Simulation summary

LiCa4B3N6 (space group Im-3m), on the lattice of LiSr4B3N6 | r2SCAN | mean high-frequency relative permittivity: 3.915 | static refractive index n(0) averaged over directions: 1.979 | n_e − n_o: 0.000
orthorhombic Ga6PAs5 (space group C222) | PBEsol (remark: doubtful) | mean high-frequency relative permittivity: 13.38 | orientation-averaged phonon thermal conductivity at room temperature: 28.49 W m-1 K-1 | average lattice thermal conductivity of the isotopically pure crystal at room temperature: 28.89 W m-1 K-1 | static refractive index n(0) averaged over directions: 3.657
cubic IrAsTe (space group P213) | r2SCAN | mean high-frequency relative permittivity: 17.07 | static refractive index n(0) averaged over directions: 4.132 | n_e − n_o: 0.000
monoclinic Sc7InO12 (space group Pm) | r2SCAN+D3(BJ)-ATM | mean high-frequency relative permittivity: 5.082 | static refractive index n(0) averaged over directions: 2.254
tetragonal ordered Sn0.25Ge0.5Si0.25Te2 (space group P-4) | r2SCAN (remark: doubtful) | mean high-frequency relative permittivity: 8.656 | static refractive index n(0) averaged over directions: 2.942
monoclinic Mg2S3O (space group P21) | r2SCAN+D4 | mean high-frequency relative permittivity: 5.113 | static refractive index n(0) averaged over directions: 2.261
orthorhombic LaYS3 (space group Cmcm) | PBEsol (remark: doubtful) | mean high-frequency relative permittivity: 7.564 | static refractive index n(0) averaged over directions: 2.750
monoclinic Rb2Na4Ag2SO3 (space group Pm) | PBEsol | mean high-frequency relative permittivity: 3.714 | static refractive index n(0) averaged over directions: 1.927
monoclinic ordered Mg0.25Cd0.25Zn0.5Te0.5S0.5 (space group Cm) | r2SCAN | mean high-frequency relative permittivity: 6.097 | static refractive index n(0) averaged over directions: 2.469
Lu3ScSe3O4 (space group Amm2) | r2SCAN+D3(BJ)-ATM (remark: doubtful: the k-mesh, or the interpolation on it, may be too coarse) | mean high-frequency relative permittivity: 16.36
triclinic NaVOBr3Cl (space group P1) | r2SCAN (remark: doubtful) | mean high-frequency relative permittivity: 5.517 | static refractive index n(0) averaged over directions: 2.349
monoclinic ordered KC2N2I0.5Br0.5 (space group C2/m) | r2SCAN | mean high-frequency relative permittivity: 2.448 | static refractive index n(0) averaged over directions: 1.565
SnZn3SSe3 (space group Pmm2) | PBEsol (remark: doubtful) | mean high-frequency relative permittivity: 8.825 | static refractive index n(0) averaged over directions: 2.971
hexagonal ordered Sn0.5Si0.5O2 (space group P63) | r2SCAN+D3(BJ) | mean high-frequency relative permittivity: 2.357 | static refractive index n(0) averaged over directions: 1.535 | n_e − n_o: -0.014
monoclinic Li2Ba2ZrSe5 (space group C2/m) | r2SCAN (remark: doubtful) | mean high-frequency relative permittivity: 6.084 | static refractive index n(0) averaged over directions: 2.467
tetragonal ZnInAlS4 (space group I-4) | r2SCAN+D3(BJ)-ATM | mean high-frequency relative permittivity: 5.101 | static refractive index n(0) averaged over directions: 2.259 | n_e − n_o: -0.013
Ba2SrCaSe4 (space group Cmmm) | LDA | mean high-frequency relative permittivity: 5.745 | static refractive index n(0) averaged over directions: 2.397
cubic CaBrF (space group F-43m) | PBEsol | mean high-frequency relative permittivity: 3.017 | static refractive index n(0) averaged over directions: 1.737 | n_e − n_o: 0.000
trigonal TlInMo2O8 (space group P-3m1) | r2SCAN | mean high-frequency relative permittivity: 3.242 | static refractive index n(0) averaged over directions: 1.800 | n_e − n_o: -0.073
hexagonal SrHOCl (space group P63mc) | LDA | mean high-frequency relative permittivity: 2.843 | static refractive index n(0) averaged over directions: 1.686 | n_e − n_o: -0.026
Ga7P4As3 (space group R3m) | PBEsol (remark: doubtful) | mean high-frequency relative permittivity: 11.83 | static refractive index n(0) averaged over directions: 3.439
AgZnAsO4 (space group I-4), +0.75% biaxial strain in the (001) plane | HLE16 | mean high-frequency relative permittivity: 2.753 | static refractive index n(0) averaged over directions: 1.659 | n_e − n_o: -0.047
orthorhombic PbCd2Te3 (space group Imm2) | N12 | mean high-frequency relative permittivity: 8.571 | static refractive index n(0) averaged over directions: 2.928
tetragonal HfV2WO10 (space group P4) | PBEsol (remark: doubtful) | mean high-frequency relative permittivity: 5.459 | static refractive index n(0) averaged over directions: 2.337
orthorhombic SnPbSi2O8 (space group Cmmm) | PBEsol (remark: doubtful) | mean high-frequency relative permittivity: 4.956 | static refractive index n(0) averaged over directions: 2.226
tetragonal AuGaSiSe4 (space group I-4) | r2SCAN+D3(BJ) | mean high-frequency relative permittivity: 7.904 | static refractive index n(0) averaged over directions: 2.811
tetragonal ordered CsCaSb0.5As0.5 (space group P4mm) | PBEsol | mean high-frequency relative permittivity: 6.378 | static refractive index n(0) averaged over directions: 2.525
tetragonal Ba3In2O6 (space group I4/mmm), (110) plane strained biaxially by +2% | r2SCAN+D3(BJ)-ATM | mean high-frequency relative permittivity: 4.231 | static refractive index n(0) averaged over directions: 2.057
triclinic Sc3AuO6 (space group P-1) | r2SCAN | mean high-frequency relative permittivity: 5.337 | static refractive index n(0) averaged over directions: 2.310
TaIrGe (space group F-43m) | AK13 | mean high-frequency relative permittivity: 17.30 | static refractive index n(0) averaged over directions: 4.160 | n_e − n_o: 0.000
tetragonal AlP (space group P42/mnm) | r2SCAN | mean high-frequency relative permittivity: 7.103 | static refractive index n(0) averaged over directions: 2.665 | n_e − n_o: -0.044; vs measured: AlP (cubic, F-43m): electronic permittivity 7.6; AlP (zincblende, F-43m): refractive index 2.85 (approximate, visible range)
tetragonal SrTiO3 (space group I4/mcm) | r2SCAN+D3(BJ) | mean high-frequency relative permittivity: 5.648 | static refractive index n(0) averaged over directions: 2.377 | n_e − n_o: 0.002; vs measured: SrTiO3 (Pm-3m): electronic permittivity 6.1 (refractive index squared); SrTiO3 (cubic, Pm-3m): refractive index 2.409 (at 589 nm, synthetic); SrTiO3 (phase not stated): size of the birefringence 0.0024 (single crystal, fully 18O-substituted, approximate low-temperature maximum, under 1.40 kV/cm along [110], rotating analyzer)